Relaxed structures from a DFT study of a neutral S atom on Sb's site in clean GaSb(110)

They can include metastable forms and reference structures, such as a clean host or a free molecule. Learned potentials proposed many of the starting structures, and made any amorphous part.

A slab (Ga54H12SSb53, net moment 1 μB), relaxed in r2SCAN+rVV10 with the first 24 atoms held:
120
Lattice="12.9505 0 0 0 12.2098 0 0 0 32.5" pbc="T T F"
H 2.158 3.586 6
H 6.475 3.586 6
H 10.792 3.586 6
H 2.158 9.691 6
H 6.475 9.691 6
H 10.792 9.691 6
H 0 0.906 6.122
H 4.317 0.906 6.122
H 8.634 0.906 6.122
H 0 7.011 6.122
H 4.317 7.011 6.122
H 8.634 7.011 6.122
Ga 0 0 7.404
Ga 4.317 0 7.404
Ga 8.634 0 7.404
Sb 2.158 4.579 7.404
Sb 6.475 4.579 7.404
Sb 10.792 4.579 7.404
Ga 0 6.105 7.404
Ga 4.317 6.105 7.404
Ga 8.634 6.105 7.404
Sb 2.158 10.684 7.404
Sb 6.475 10.684 7.404
Sb 10.792 10.684 7.404
Ga 2.158 2.963 9.505
Ga 6.475 2.965 9.507
Ga 10.792 2.965 9.508
Ga 2.158 9.071 9.507
Ga 6.476 9.07 9.507
Ga 10.791 9.071 9.508
Sb 0 1.44 9.585
Sb 4.317 1.44 9.584
Sb 8.634 1.44 9.584
Sb 0 7.547 9.582
Sb 4.317 7.546 9.583
Sb 8.634 7.545 9.584
Sb 2.158 4.485 11.676
Sb 6.475 4.485 11.682
Sb 10.792 4.484 11.683
Ga -0.001 6.011 11.719
Ga 4.317 6.01 11.721
Ga 8.634 6.01 11.725
Sb 2.158 10.59 11.683
Sb 6.476 10.588 11.683
Sb 10.791 10.589 11.684
Ga -0.001 12.115 11.726
Ga 4.318 12.115 11.724
Ga 8.633 12.115 11.724
Ga 2.158 2.96 13.84
Ga 2.157 9.065 13.848
Sb -0.001 1.435 13.873
Sb 4.319 1.437 13.868
Sb 8.633 1.437 13.868
Ga 6.476 2.965 13.851
Ga 10.791 2.964 13.852
Sb -0.001 7.538 13.865
Sb 4.317 7.539 13.867
Sb 8.634 7.538 13.873
Ga 6.476 9.065 13.851
Ga 10.792 9.065 13.851
Sb 2.157 4.482 16.004
Sb 6.478 4.484 16.023
Sb 10.789 4.48 16.025
Ga 4.317 6.006 16.015
Ga 8.636 6.014 16.029
Ga 12.948 6.008 16.015
Sb 2.159 10.59 16.014
Sb 6.478 10.588 16.017
Sb 10.789 10.588 16.019
Ga 4.319 12.112 16.014
Ga 8.634 12.116 16.017
Ga 12.948 12.112 16.022
Sb 4.322 1.427 18.167
Sb 8.632 1.422 18.177
Sb 12.945 1.432 18.175
Ga 2.159 2.948 18.16
Ga 6.478 2.957 18.19
Ga 10.786 2.959 18.197
Sb 8.638 7.549 18.179
Sb 12.948 7.545 18.159
Sb 4.318 7.551 18.155
Ga 2.151 9.073 18.184
Ga 6.478 9.073 18.191
Ga 10.799 9.081 18.198
Sb 2.154 4.499 20.299
Ga 4.323 6.013 20.293
Ga 8.636 6.013 20.325
Ga 12.941 6.027 20.314
Ga 0.003 12.139 20.346
Ga 4.316 12.103 20.316
Ga 8.635 12.093 20.326
Sb 6.478 4.473 20.362
Sb 10.794 4.483 20.363
Sb 2.15 10.586 20.359
Sb 6.471 10.558 20.384
Sb 10.805 10.573 20.39
Sb 4.268 7.573 22.45
Sb 4.323 1.445 22.479
Sb 8.662 1.453 22.47
Sb 12.947 1.501 22.513
Ga 2.182 3.006 22.48
Sb 0.003 7.488 22.507
Sb 8.64 7.528 22.506
Ga 6.49 2.965 22.562
Ga 10.788 3.056 22.608
Ga 2.087 9.102 22.567
Ga 6.474 9.063 22.606
Ga 10.821 9.06 22.599
Ga 4.299 5.489 24.022
Ga 8.643 5.521 24.21
Ga 4.309 11.646 24.16
Ga 0.002 11.676 24.167
Ga 8.637 11.66 24.153
S 2.246 4.453 24.323
Ga 0.089 5.82 24.626
Sb 6.42 4.223 24.922
Sb 2.149 10.367 24.922
Sb 6.475 10.379 24.932
Sb 10.798 10.382 24.926
Sb 10.811 4.229 24.976

A slab (Ga54H12SSb53, net moment 1 μB), relaxed in r2SCAN+rVV10 with the first 24 atoms held:
120
Lattice="12.9505 0 0 0 12.2098 0 0 0 32.5" pbc="T T F"
H 2.158 3.586 6
H 6.475 3.586 6
H 10.792 3.586 6
H 2.158 9.691 6
H 6.475 9.691 6
H 10.792 9.691 6
H 0 0.906 6.122
H 4.317 0.906 6.122
H 8.634 0.906 6.122
H 0 7.011 6.122
H 4.317 7.011 6.122
H 8.634 7.011 6.122
Ga 0 0 7.404
Ga 4.317 0 7.404
Ga 8.634 0 7.404
Sb 2.158 4.579 7.404
Sb 6.475 4.579 7.404
Sb 10.792 4.579 7.404
Ga 0 6.105 7.404
Ga 4.317 6.105 7.404
Ga 8.634 6.105 7.404
Sb 2.158 10.684 7.404
Sb 6.475 10.684 7.404
Sb 10.792 10.684 7.404
Ga 2.158 2.966 9.508
Ga 6.476 2.966 9.508
Ga 10.792 2.964 9.508
Ga 2.158 9.068 9.503
Ga 6.475 9.068 9.503
Ga 10.792 9.07 9.507
Sb 0 1.44 9.585
Sb 4.317 1.441 9.584
Sb 8.633 1.44 9.585
Sb -0.001 7.545 9.583
Sb 4.317 7.544 9.584
Sb 8.634 7.545 9.583
Sb 2.157 4.486 11.683
Sb 6.477 4.486 11.683
Sb 10.792 4.484 11.683
Ga 4.317 6.009 11.725
Ga 8.636 6.012 11.723
Ga 12.948 6.012 11.723
Sb 2.158 10.588 11.676
Sb 6.476 10.588 11.676
Sb 10.792 10.59 11.682
Ga 0 12.115 11.727
Ga 4.317 12.113 11.722
Ga 8.633 12.115 11.727
Ga 2.158 2.96 13.849
Ga 6.476 2.96 13.849
Ga 2.157 9.06 13.837
Ga 6.477 9.06 13.837
Sb -0.001 1.436 13.874
Sb 4.317 1.435 13.866
Sb 8.634 1.436 13.874
Ga 10.792 2.962 13.851
Sb 4.317 7.536 13.873
Sb 8.64 7.539 13.87
Sb 12.944 7.539 13.869
Ga 10.792 9.078 13.855
Sb 2.154 4.482 16.017
Sb 6.48 4.482 16.017
Sb 10.792 4.46 16.034
Ga 4.317 5.997 16.021
Ga 8.642 6.002 16.016
Ga 12.942 6.002 16.016
Sb 2.156 10.592 15.993
Sb 6.478 10.592 15.993
Sb 10.792 10.604 16.024
Ga 0.007 12.127 16.035
Ga 4.317 12.116 16.016
Ga 8.627 12.127 16.035
Ga 2.152 9.063 18.144
Ga 6.481 9.063 18.144
Sb 0.03 1.433 18.203
Sb 4.317 1.447 18.163
Sb 8.604 1.433 18.203
Ga 10.792 2.926 18.208
Ga 2.178 2.996 18.211
Ga 6.456 2.996 18.211
Sb 8.639 7.531 18.162
Sb 12.945 7.531 18.162
Sb 4.317 7.554 18.157
Ga 10.792 9.068 18.182
Ga 8.654 5.98 20.298
Ga 12.93 5.98 20.298
Ga 4.317 6.082 20.346
Sb 2.193 10.562 20.317
Sb 6.441 10.562 20.317
Ga 4.317 12.147 20.323
Sb 10.792 4.423 20.381
Sb 2.173 4.505 20.402
Sb 6.46 4.505 20.401
Sb 10.792 10.588 20.35
Ga 0.018 12.103 20.361
Ga 8.616 12.103 20.36
S 4.317 7.576 22.252
Sb 0.021 7.522 22.442
Sb 8.613 7.522 22.442
Sb 0.041 1.449 22.519
Sb 8.592 1.449 22.519
Sb 4.317 1.485 22.494
Ga 2.278 8.982 22.452
Ga 6.355 8.981 22.452
Ga 10.792 9.089 22.544
Ga 10.792 2.942 22.62
Ga 2.175 3.063 22.653
Ga 6.458 3.063 22.652
Ga 0.025 11.553 24.088
Ga 4.317 11.615 24.082
Ga 8.608 11.553 24.088
Ga 0.005 5.546 24.171
Ga 8.629 5.546 24.17
Ga 4.318 6.206 24.425
Sb 2.221 10.22 24.807
Sb 6.412 10.22 24.807
Sb 10.792 4.276 24.932
Sb 2.267 4.481 24.882
Sb 6.367 4.48 24.882
Sb 10.792 10.333 24.902

A slab (Ga54H12SSb53, net moment 1 μB), relaxed in r2SCAN+rVV10 with the first 24 atoms held:
120
Lattice="12.9505 0 0 0 12.2098 0 0 0 32.5" pbc="T T F"
H 2.158 3.586 6
H 6.475 3.586 6
H 10.792 3.586 6
H 2.158 9.691 6
H 6.475 9.691 6
H 10.792 9.691 6
H 0 0.906 6.122
H 4.317 0.906 6.122
H 8.634 0.906 6.122
H 0 7.011 6.122
H 4.317 7.011 6.122
H 8.634 7.011 6.122
Ga 0 0 7.404
Ga 4.317 0 7.404
Ga 8.634 0 7.404
Sb 2.158 4.579 7.404
Sb 6.475 4.579 7.404
Sb 10.792 4.579 7.404
Ga 0 6.105 7.404
Ga 4.317 6.105 7.404
Ga 8.634 6.105 7.404
Sb 2.158 10.684 7.404
Sb 6.475 10.684 7.404
Sb 10.792 10.684 7.404
Ga 2.158 2.969 9.517
Ga 6.476 2.967 9.507
Ga 10.791 2.967 9.507
Ga 2.158 9.068 9.506
Ga 6.473 9.069 9.508
Ga 10.794 9.069 9.508
Sb 0 1.443 9.583
Sb 4.317 1.443 9.583
Sb 8.634 1.442 9.58
Sb 0.001 7.543 9.584
Sb 4.316 7.543 9.584
Sb 8.634 7.547 9.583
Sb 2.158 4.48 11.705
Sb 6.478 4.486 11.683
Sb 10.789 4.486 11.683
Ga 0.001 6.007 11.722
Ga 4.316 6.007 11.723
Ga 8.634 6.019 11.727
Sb 2.158 10.59 11.678
Sb 6.474 10.59 11.682
Sb 10.793 10.59 11.682
Ga 0.001 12.115 11.718
Ga 4.316 12.115 11.718
Ga 8.634 12.113 11.714
Ga 6.481 2.954 13.844
Ga 10.786 2.954 13.844
Ga 2.158 9.072 13.847
Sb 4.319 1.432 13.866
Sb 8.634 1.418 13.864
Sb 12.948 1.432 13.866
Ga 2.158 2.951 13.882
Sb 0.002 7.544 13.861
Sb 4.315 7.544 13.861
Sb 8.634 7.554 13.872
Ga 6.468 9.077 13.858
Ga 10.799 9.077 13.858
Sb 6.475 4.481 16.005
Sb 10.792 4.481 16.005
Ga 4.321 6.01 16.002
Ga 8.634 6.004 16.006
Ga 12.946 6.01 16.002
Sb 2.158 10.587 16.022
Sb 6.454 10.579 16.042
Sb 10.813 10.579 16.042
Ga 0.014 12.131 16.025
Ga 4.303 12.131 16.025
Ga 8.634 12.087 16.015
Sb 2.158 4.494 16.056
Sb 8.633 1.428 18.142
Sb 0 1.462 18.184
Sb 4.317 1.463 18.184
Ga 6.492 2.967 18.176
Ga 10.775 2.967 18.176
Sb 0.03 7.49 18.178
Sb 4.287 7.49 18.178
Sb 8.634 7.528 18.156
Ga 6.46 9.03 18.207
Ga 10.807 9.03 18.207
Ga 2.158 9.056 18.185
Ga 2.158 3.003 18.263
S 2.158 4.415 20.286
Ga 0.092 5.904 20.309
Ga 4.225 5.904 20.309
Ga 8.634 6.034 20.321
Ga 4.333 12.084 20.283
Ga 8.634 12.121 20.298
Ga 12.934 12.084 20.283
Sb 6.467 4.463 20.355
Sb 10.8 4.463 20.356
Sb 2.158 10.573 20.352
Sb 6.492 10.566 20.354
Sb 10.776 10.566 20.353
Sb 4.325 1.479 22.387
Sb 12.942 1.479 22.387
Ga 2.158 3.013 22.388
Sb 0.02 7.543 22.412
Sb 4.298 7.544 22.412
Sb 8.634 1.416 22.471
Sb 8.634 7.582 22.479
Ga 6.504 2.983 22.568
Ga 10.763 2.984 22.568
Ga 2.159 9.102 22.578
Ga 6.465 9.116 22.584
Ga 10.803 9.116 22.584
Ga 4.337 5.554 24.094
Ga 8.633 5.564 24.146
Ga 12.931 5.553 24.094
Ga 0.016 11.704 24.118
Ga 4.301 11.703 24.118
Ga 8.634 11.754 24.298
Sb 2.159 4.239 24.742
Sb 6.475 4.269 24.908
Sb 10.792 4.269 24.909
Sb 2.158 10.41 24.899
Sb 6.456 10.422 24.912
Sb 10.811 10.422 24.911

A slab (Ga54H12SSb53, net moment 1 μB), relaxed in r2SCAN+rVV10 with the first 24 atoms held:
120
Lattice="12.9505 0 0 0 12.2098 0 0 0 32.5" pbc="T T F"
H 2.158 3.586 6
H 6.475 3.586 6
H 10.792 3.586 6
H 2.158 9.691 6
H 6.475 9.691 6
H 10.792 9.691 6
H 0 0.906 6.122
H 4.317 0.906 6.122
H 8.634 0.906 6.122
H 0 7.011 6.122
H 4.317 7.011 6.122
H 8.634 7.011 6.122
Ga 0 0 7.404
Ga 4.317 0 7.404
Ga 8.634 0 7.404
Sb 2.158 4.579 7.404
Sb 6.475 4.579 7.404
Sb 10.792 4.579 7.404
Ga 0 6.105 7.404
Ga 4.317 6.105 7.404
Ga 8.634 6.105 7.404
Sb 2.158 10.684 7.404
Sb 6.475 10.684 7.404
Sb 10.792 10.684 7.404
Ga 2.159 2.964 9.508
Ga 6.475 2.964 9.508
Ga 10.792 2.964 9.504
Ga 2.158 9.066 9.503
Ga 6.475 9.066 9.503
Ga 10.792 9.078 9.513
Sb 0 1.441 9.582
Sb 4.317 1.441 9.581
Sb 8.633 1.441 9.582
Sb 4.317 7.541 9.593
Sb 8.637 7.545 9.584
Sb 12.947 7.545 9.584
Sb 2.156 4.481 11.686
Sb 6.477 4.481 11.686
Sb 10.792 4.467 11.686
Ga 4.317 5.999 11.738
Ga 8.639 6.002 11.718
Ga 12.945 6.002 11.718
Sb 2.157 10.593 11.67
Sb 6.477 10.593 11.67
Sb 10.792 10.604 11.689
Ga 0.007 12.129 11.73
Ga 4.317 12.116 11.719
Ga 8.627 12.129 11.73
Ga 2.151 9.06 13.824
Ga 6.483 9.06 13.824
Ga 10.792 9.059 13.841
Sb 0.024 1.434 13.889
Sb 4.317 1.437 13.865
Sb 8.609 1.434 13.889
Ga 10.792 2.934 13.854
Ga 2.18 2.99 13.874
Ga 6.453 2.99 13.874
Sb 8.636 7.529 13.86
Sb 12.948 7.529 13.86
Sb 4.317 7.553 13.88
Sb 10.792 4.457 16.012
Ga 8.642 5.991 16.005
Ga 12.942 5.991 16.005
Sb 2.187 10.555 16
Sb 6.447 10.555 16
Sb 10.792 10.566 16.012
Ga 0.01 12.081 16.025
Ga 4.317 12.115 16.009
Ga 8.624 12.081 16.025
Sb 2.179 4.514 16.063
Sb 6.455 4.514 16.063
Ga 4.317 6.102 16.087
S 4.317 7.588 18.046
Ga 2.252 8.993 18.141
Ga 6.382 8.993 18.141
Sb 0.007 1.407 18.157
Sb 4.317 1.418 18.161
Sb 8.627 1.407 18.157
Ga 2.158 2.945 18.205
Ga 6.476 2.945 18.205
Ga 10.792 2.928 18.18
Sb 0.034 7.502 18.153
Sb 8.6 7.502 18.153
Ga 10.792 9.042 18.18
Ga 4.317 6.076 20.185
Sb 10.792 4.434 20.345
Sb 2.187 4.479 20.35
Ga 0.003 5.965 20.301
Ga 8.631 5.965 20.302
Sb 2.205 10.5 20.331
Sb 6.429 10.5 20.331
Ga 0.02 12.031 20.266
Ga 8.614 12.031 20.266
Ga 4.317 12.101 20.315
Sb 6.447 4.479 20.35
Sb 10.792 10.529 20.352
Sb 0.028 1.381 22.415
Sb 8.606 1.381 22.415
Sb 4.317 7.515 22.407
Sb 4.317 1.457 22.456
Ga 10.792 2.891 22.525
Sb -0.001 7.51 22.456
Sb 8.634 7.51 22.456
Ga 2.153 3.002 22.584
Ga 6.48 3.002 22.585
Ga 2.166 9.043 22.573
Ga 6.468 9.043 22.573
Ga 10.792 9.048 22.582
Ga 0.002 5.489 24.128
Ga 8.632 5.488 24.128
Ga 4.317 5.558 24.122
Ga 4.317 11.636 24.114
Ga 8.637 11.594 24.109
Ga 12.947 11.594 24.109
Sb 10.792 4.184 24.86
Sb 2.18 4.268 24.916
Sb 6.454 4.268 24.916
Sb 2.168 10.34 24.899
Sb 6.465 10.34 24.899
Sb 10.792 10.329 24.924

A slab (Ga54H12SSb53, net moment 1 μB), relaxed in r2SCAN+rVV10 with the first 24 atoms held:
120
Lattice="12.9505 0 0 0 12.2098 0 0 0 32.5" pbc="T T F"
H 2.158 3.586 6
H 6.475 3.586 6
H 10.792 3.586 6
H 2.158 9.691 6
H 6.475 9.691 6
H 10.792 9.691 6
H 0 0.906 6.122
H 4.317 0.906 6.122
H 8.634 0.906 6.122
H 0 7.011 6.122
H 4.317 7.011 6.122
H 8.634 7.011 6.122
Ga 0 0 7.404
Ga 4.317 0 7.404
Ga 8.634 0 7.404
Sb 2.158 4.579 7.404
Sb 6.475 4.579 7.404
Sb 10.792 4.579 7.404
Ga 0 6.105 7.404
Ga 4.317 6.105 7.404
Ga 8.634 6.105 7.404
Sb 2.158 10.684 7.404
Sb 6.475 10.684 7.404
Sb 10.792 10.684 7.404
Ga 10.792 2.946 9.5
Ga 2.173 2.979 9.517
Ga 6.461 2.979 9.517
Ga 2.155 9.066 9.498
Ga 6.478 9.066 9.498
Ga 10.792 9.064 9.5
Sb 0.016 1.434 9.592
Sb 4.317 1.439 9.583
Sb 8.618 1.434 9.592
Sb 0 7.54 9.58
Sb 8.634 7.54 9.58
Sb 4.317 7.551 9.602
Sb 2.168 4.506 11.704
Sb 6.465 4.506 11.704
Sb 10.792 4.465 11.671
Ga 8.643 5.999 11.714
Ga 12.941 5.999 11.714
Sb 2.184 10.55 11.687
Sb 6.45 10.55 11.687
Sb 10.792 10.577 11.672
Ga 0.012 12.084 11.724
Ga 4.317 12.106 11.713
Ga 8.621 12.084 11.724
Ga 4.317 6.065 11.794
Ga 2.156 2.942 13.839
Ga 6.478 2.942 13.839
Ga 10.792 2.942 13.838
S 4.317 7.499 13.811
Ga 2.251 8.967 13.825
Ga 6.383 8.966 13.825
Ga 10.792 9.057 13.837
Sb 0.001 1.415 13.852
Sb 4.317 1.422 13.855
Sb 8.632 1.415 13.852
Sb 0.021 7.521 13.854
Sb 8.612 7.52 13.854
Ga 4.317 6.063 15.87
Sb 2.173 4.499 15.97
Sb 6.461 4.499 15.971
Sb 10.792 4.462 16.002
Ga 8.639 5.992 16
Ga 12.945 5.992 15.999
Sb 2.188 10.533 15.977
Sb 6.446 10.533 15.977
Sb 10.792 10.568 16.001
Ga 0.017 12.069 15.98
Ga 4.317 12.096 16
Ga 8.617 12.069 15.98
Sb 0.018 1.415 18.12
Sb 4.317 1.423 18.139
Sb 8.615 1.415 18.12
Sb 0 7.523 18.145
Sb 4.317 7.532 18.075
Sb 8.633 7.523 18.145
Ga 10.792 2.924 18.16
Ga 2.171 2.966 18.153
Ga 6.462 2.966 18.153
Ga 10.792 9.049 18.172
Ga 2.158 9.051 18.17
Ga 6.475 9.051 18.17
Ga 4.317 5.99 20.238
Sb 10.792 4.445 20.335
Sb 2.16 4.459 20.334
Sb 6.473 4.459 20.334
Ga 8.637 5.987 20.288
Ga 12.947 5.986 20.288
Sb 2.159 10.567 20.337
Sb 6.474 10.567 20.337
Sb 10.792 10.57 20.336
Ga 0.003 12.106 20.279
Ga 4.317 12.103 20.29
Ga 8.63 12.106 20.279
Sb 0.004 1.44 22.44
Sb 4.317 1.443 22.447
Sb 8.63 1.44 22.44
Sb 4.317 7.542 22.405
Sb 8.636 7.543 22.44
Sb 12.948 7.543 22.44
Ga 2.16 2.988 22.564
Ga 6.474 2.988 22.564
Ga 10.792 2.977 22.564
Ga 2.16 9.08 22.553
Ga 6.473 9.08 22.553
Ga 10.792 9.089 22.558
Ga 0.001 5.548 24.136
Ga 8.632 5.548 24.136
Ga 4.317 5.569 24.126
Ga 0.002 11.65 24.132
Ga 4.317 11.647 24.131
Ga 8.632 11.649 24.132
Sb 2.167 4.275 24.903
Sb 6.467 4.274 24.903
Sb 10.792 4.263 24.903
Sb 2.159 10.358 24.898
Sb 6.474 10.358 24.898
Sb 10.792 10.366 24.903
